First-principles data

We ran DFT (r2SCAN) on Ag2CdSnSe3S in Cm, no. 8 and found that its ε_∞ (r2SCAN) is 8.82.
When Ag2CdGeTe2Se2 in C2 is calculated with DFT (r2SCAN), the ε_∞ (r2SCAN) is 10.71.